Crystal; Space group; Case; Functional; Remark; Result
clean Cu(111); -; "reaction Ta(NMe2)5 → Ta(NMe2)4* + NMe2* (Ta(NMe2)5 = pentakis(dimethylamido)tantalum) at a full inhibitor layer of butanethiol (bound by BuSH → C4H9S* + ½ H2; 6.1 per nm²), less one molecule per cell,, lateral cell area: 1.48 nm²"; r2SCAN+rVV10; "a surface atom is drawn up, over an unknown barrier; an unconfirmed saddle"; "reacting Ta···N separation at the transition state 2.86 Å; reacting Ta···Cu separation at the transition state 2.52 Å; reacting N···Cu separation at the transition state 1.84 Å"
amorphous SiO2 with 4.1 OH/nm²; -; reaction O-H* + SiMe2(nBu)(NMe2) → O-SiMe2(nBu)* + HNMe2 (SiMe2(nBu)(NMe2) = butyl(dimethylamino)dimethylsilane), lateral cell area: 1.45 nm²; ωB97M-V//r2SCAN+rVV10; "not checked against measurements; one patch of a glass that a learned potential made; the slab has a lower form"; reaction energy from the separated reactants to the separated products -1.23 eV
the reaction OOH* → OH* + O* on Ru(0001); -; -; optB88-vdW//rev-vdW-DF2; "the same calculation in rev-vdW-DF2 missed its lab check; a bond is so stretched that an adsorbate may be little more than its pieces; the path may not begin at the reactant's pose; no saddle was found on the path"; energy of the highest point on the proposed path relative to the adsorbed reactant 0.00 eV
Si32C16O48H32 model of organosilicate glass (SiCOH) in which one bridge in four is CH2; -; reaction Si-C + H2 → Si-H + H-C of one molecule with one Si-C bond, prior to cleavage of a single 1.88 Å Si–C bond chosen for a low-lying transition state, molecule next to it, target Si bearing 1 O and 3 C, departing C bearing 2 H and 2 Si at 107°, 108° and 117° to that bond; r2SCAN+rVV10; the glass is a bond-switching model; "Bader atomic charge Q of the attacked silicon centre 2.91 e; atoms-in-molecules (AIM) net charge of the leaving carbon -1.46 e; Bader charge of the molecule's attacking hydrogen 0.01 e; partial charge (Bader) on the transferred H -0.01 e"
a 5-layer stack of BN in Ab Ba Ab Ba Ab stacking; -; sites lettered from the bottom, anions in capitals; rev-vdW-DF2 with spin-orbit coupling; not checked against measurements; "energy of the conduction band bottom at M with the top-side vacuum level set to zero -1.807 eV; CBM weight on layer 1 from the bottom 6 %; CBM weight on layer 2 from the bottom 25 %; CBM weight on layer 3 from the bottom 37 %; CBM weight on layer 4 from the bottom 25 %; CBM weight on layer 5 from the bottom 6 %"
hydroxylated m-HfO2(-111) with terminal and bridging OH coverages of 2.3 and 2.3 nm⁻², respectively; -; etch step HBr(g) → Br (on 1 Hf) + H (on 1 O) (HBr splitting its H-Br bond, starting over Hf and O), lateral cell area of 1.31 nm²; rev-vdW-DF2//r2SCAN+rVV10; not checked against measurements; "energy of adsorption before the reaction step (negative if bound) -0.52 eV; reaction energy ΔEr from the isolated reactants to the product -1.50 eV"
gaseous SeOF4⁺; -; doublet, cation of: tetrafluorooxoselenium; ωB97X-D3(BJ); -; "q_Hirshfeld(Se) 0.94 e; q_Hirshfeld(O) 0.09 e; lowest Hirshfeld partial charge on any F atom -0.03 e; most positive Hirshfeld charge on a single F atom 0.02 e; Hirshfeld atomic spin population of selenium 0.02; Hirshfeld atomic spin population of oxygen 0.91"
β-Si3N4; #176; Y(Si) defect, N↑ − N↓ equivalent to 1 μB at q = -2 and 0 μB at q = -3, higher-lying local minimum at q = -2; HSE06; "one charge is never the lowest (negative U); such values missed their lab check"; "reorganisation energy λ for q = -2, starting at the q = -3 equilibrium geometry 1.94 eV; Huang–Rhys factor in charge state -2, starting from the geometry of charge state -3 43; accepting-mode phonon energy ħΩ for charge state -2, along the -2/-3 configuration coordinate 41 meV; reorganisation energy λ for q = -3, starting at the q = -2 equilibrium geometry 1.68 eV; Huang–Rhys factor in charge state -3, starting from the geometry of charge state -2 41; accepting-mode phonon energy ħΩ for charge state -3, along the -2/-3 configuration coordinate 38 meV"